amorphous In-Ga-Zn oxide (In:Ga:Zn = 3:1:2), O atom (bonded to 2 Ga and 1 Zn at 1.88 to 2.07 Å), defect-free, quenched sample 4
functional: r²SCAN with semicore states
remark: such values missed their lab check; a learned potential made the glass
quadrupole coupling C_Q of ¹⁷O: 4.10 MHz

Ta4N3 [I4/mmm], Mo migration by the interstitial mechanism, an ordered alloy
functional: r2SCAN
Bader charge of Mo (in the lowest state): -0.21 e
magnetic moment of Mo (in the lowest state): 0.0 μB
relaxation volume (in the lowest state): 19.1 Å³
shortest Mo-N distance (in the lowest state): 2.30 Å
shortest Mo-Ta distance (in the lowest state): 2.36 Å

diamond (carbon), substitutional Mg next to substitutional B (Mg_C–B_C), lowest-energy structure taken separately for each charge
functional: HSE06
transition level above the valence band top at a hydrostatic volume change of -1.5% (0/-1): 2.152 eV
transition level above the valence band top at a hydrostatic volume change of +1.5% (0/-1): 2.114 eV
transition level above the valence band top at -2% biaxial strain in the (001) plane in the most favourable orientation (0/-1): 2.143 eV
transition level above the valence band top at +2% biaxial strain in the (001) plane in the most favourable orientation (0/-1): 1.921 eV
transition level above the valence band top at -1% strain under uniaxial stress along [110] in the most favourable orientation (0/-1): 2.067 eV
transition level above the valence band top at +1% strain under uniaxial stress along [110] in the most favourable orientation (0/-1): 2.082 eV

amorphous InGaZnO_x (In/Ga/Zn molar ratio 1/4/1), In atom (neighbours O at 2.01, 2.04, 2.16, 2.17 and 2.38 Å; nearest metal Ga at 3.00 Å; 2.17 Å from the defect) at an O vacancy (charge +1; the missing O was bonded to 1 In and 2 Ga; nearest metals Ga at 1.8 Å, Ga at 1.9 Å, In at 2.2 Å, Ga at 3.0 Å and Ga at 3.2 Å)
functional: LAK on r²SCAN geometries
remark: a learned potential made the glass; this form is never the stable one in HSE06
net s spin on the atom (in its PAW sphere): 0.003 electrons
net p spin on the atom (in its PAW sphere): 0.002 electrons
net d spin on the atom (in its PAW sphere): 0.004 electrons